Calculated properties

Q: What does r²SCAN+rVV10 give for a (100)-oriented surface of Br₃CuRb₂ in Pnma (Rb termination above Br and Br)?
A: The calculated band gap at the surface is 2.11 eV.

Q: What does r²SCAN+U give for a (101̄)-oriented surface of monoclinic strontium cobalt tungstate (O termination above O and O)?
A: The calculated band gap at the surface is 2.40 eV.

Task: estimate the r2SCAN result for a (130)-oriented surface of CaCuLaSSe₂ in Cmcm (Cu termination above CaS).
Answer: calculated band gap at the surface 1.42 eV

Q: What does r2SCAN give for the (010) surface of AgHg2BS4 in Pmn21 (ending in S over Ag)?
A: The calculated band gap at the surface is 0.99 eV.

Task: estimate the r2SCAN result for a (100)-oriented surface of Ca₄O₁₀Ti₃ in Pbca (3 O termination above 2 O).
Answer: calculated band gap at the surface 2.72 eV

Task: estimate the r²SCAN+rVV10 result for the (100) surface of Cd3TeS2 in Fdd2 (ending in Cd over CdTeS2).
Answer: calculated band gap at the surface 1.18 eV

Task: estimate the r2SCAN result for a (131)-oriented surface of gallium antimonate (GaSbO₄) in Cmmm (O termination above O and GaSb).
Answer: calculated band gap at the surface 1.83 eV

Task: estimate the r2SCAN result for a (102)-oriented surface of BGaMgO₄ in Pnma (MgGa termination above MgGaO₈).
Answer: calculated band gap at the surface 3.80 eV